DFT results

Formula & Space group & Method & Remark & Result \\
\hline
Tl4As3Bi & P-43m & PBEsol & - & Hill-averaged Poisson ratio 0.352; longitudinal sound speed in the polycrystalline material 2.718 km/s; polycrystalline transverse sound velocity 1.298 km/s; Debye temperature (elastic) 135.9 K \\
cubic Sr$_{2}$RuGaO$_{6}$ & Fm$\bar{3}$m & PBEsol & not the ground state & Hill-averaged Poisson ratio 0.275; longitudinal sound speed in the polycrystalline material 6.896 km/s; polycrystalline transverse sound velocity 3.843 km/s; Debye temperature (elastic) 560.0 K \\
cubic NbPtCu$_{4}$ & F$\bar{4}$3m & PBEsol & - & Hill-averaged Poisson ratio 0.305; longitudinal sound speed in the polycrystalline material 5.362 km/s; polycrystalline transverse sound velocity 2.839 km/s; Debye temperature (elastic) 405.2 K \\
monoclinic AgTaWMo & Pm & PBEsol & - & Hill-averaged Poisson ratio 0.380; longitudinal sound speed in the polycrystalline material 4.482 km/s; polycrystalline transverse sound velocity 1.975 km/s; Debye temperature (elastic) 261.7 K \\
orthorhombic ordered W$_{0.5}$Mo$_{0.5}$Pt & Cmmm & PBEsol & - & Hill-averaged Poisson ratio 0.280; longitudinal sound speed in the polycrystalline material 5.346 km/s; polycrystalline transverse sound velocity 2.954 km/s; Debye temperature (elastic) 397.4 K \\
cubic CsTcF$_{6}$ & Fm$\bar{3}$m & AM05 & - & Hill-averaged Poisson ratio 0.383 \\
Ba2ScSbO6 & Fm-3m & PBEsol & - & Hill-averaged Poisson ratio 0.237; longitudinal sound speed in the polycrystalline material 6.600 km/s; polycrystalline transverse sound velocity 3.876 km/s; Debye temperature (elastic) 534.0 K \\
NaBaScWO6 & F-43m & PBEsol & - & Hill-averaged Poisson ratio 0.268; longitudinal sound speed in the polycrystalline material 6.702 km/s; polycrystalline transverse sound velocity 3.776 km/s; Debye temperature (elastic) 532.2 K \\
monoclinic TaTiW$_{2}$ & P2/m & PBEsol & - & Hill-averaged Poisson ratio 0.354; longitudinal sound speed in the polycrystalline material 4.675 km/s; polycrystalline transverse sound velocity 2.221 km/s; Debye temperature (elastic) 294.6 K \\
cubic ordered CsSr$_{0.5}$Ca$_{0.5}$Cl$_{3}$ & Fm$\bar{3}$m & PBEsol & - & Hill-averaged Poisson ratio 0.293; longitudinal sound speed in the polycrystalline material 3.670 km/s; polycrystalline transverse sound velocity 1.987 km/s; Debye temperature (elastic) 205.8 K \\
monoclinic zinc metaborate & C2/c & PBEsol & doubtful: two programs disagree under PBEsol & Hill-averaged Poisson ratio 0.279; longitudinal sound speed in the polycrystalline material 6.778 km/s \\
Zr6AuAg & Pm-3 & PBEsol & - & Hill-averaged Poisson ratio 0.315; longitudinal sound speed in the polycrystalline material 4.668 km/s; polycrystalline transverse sound velocity 2.428 km/s; Debye temperature (elastic) 296.1 K \\